First-principles data

hydroxylated monoclinic HfO₂(1̄11) surface with 2.3 terminal and 2.3 bridging OH groups per nm², reaction O-[C3H9Si]* + Hf(NMe2)4 → O-Hf(NMe2)3* + [C3H9Si]NMe2 (Hf(NMe2)4 = tetrakis(dimethylamido)hafnium) at a full inhibitor layer of (dimethylamino)trimethylsilane (bound by SiMe3(NMe2) + H* → SiC3H9* + C2H7N; 3.1 per nm²), less one molecule per cell,, 1.31 nm² cell; HSE06-D3(BJ)//r2SCAN+rVV10 (remark: not checked against measurements; the reference layer relaxed to a lower form); ΔE_rxn (separated reactants → adsorbed products): -0.19 eV; ΔE, separated reactants → separated products: -1.86 eV
amorphous SiO₂ surface bearing 4.1 OH groups per nm², tricarbonyl(trimethylenemethane)ruthenium adsorbed on a full inhibitor layer of (dimethylamino)dimethyl(3,3,3-trifluoropropyl)silane (bound by SiMe2(C2H4CF3)(NMe2) + H* → SiC5H10F3* + C2H7N; 2.1 per nm²), less one molecule per cell,, 1.45 nm² cell, gas at 10 Pa; transition-state theory on HSE06-D3(BJ)//r2SCAN+rVV10 (remark: not checked against measurements; one patch of a glass that a learned potential made; the slab has a lower form; with estimated vibrations); log10 θ_eq of the intact molecule at 250 °C, neglecting reactions: -7.3
TiN(100) (clean surface), reaction Ru(EtCp)2 → C14H17Ru* + H* (by C-H scission, on the surface's metal atoms; Ru(EtCp)2 = bis(ethylcyclopentadienyl)ruthenium) at a full inhibitor layer of 1-octanethiol (bound by OctSH → C8H17S* + ½ H2; 5.6 per nm²), 1.78 nm² cell; optB88-vdW//r2SCAN+rVV10 (remark: not checked against measurements; from a constrained structure, not a true saddle); apparent activation energy relative to the separated reactants: 6.54 eV; increase in TS energy caused by the inhibitor, relative to the uninhibited surface, each at its best site: 6.33 eV
bare W(110) slab, reaction Mo(C6H6)2 → C12H11Mo* + H* (by C-H scission) at a full inhibitor layer of aniline (bound by aniline → C6H6N* + ½ H2; 2.7 per nm²), less one molecule per cell,, 1.48 nm² cell; r2SCAN+rVV10 (remark: not checked against measurements; a spectator ligand has slipped on or left its metal; a structure isn't fully relaxed; an unconfirmed saddle; other bonds change too); apparent activation energy relative to the separated reactants: -1.65 eV; increase in TS energy caused by the inhibitor, relative to the uninhibited surface, each at its best site: 2.19 eV
bare Cu(111), reaction RuCpEt(CO)2 → Ru(C5H5)(CO)2* + Et* (RuCpEt(CO)2 = dicarbonyl(cyclopentadienyl)(ethyl)ruthenium), 0.88 nm² cell, gas at 10 Pa; transition-state theory on rev-vdW-DF2//r2SCAN+rVV10 (remark: this method missed its lab check on sticking probabilities; a lower path may exist; the saddle may be that of another motion); common logarithm of the forward reaction rate coefficient (per second, from the adsorbed state) at 250 °C: 3.9; log10 of the back-reaction rate constant in s⁻¹ at 250 °C: -1.0; base-10 logarithm of the per-site forward rate in s⁻¹ at 250 °C, assuming no reverse reaction: -3.8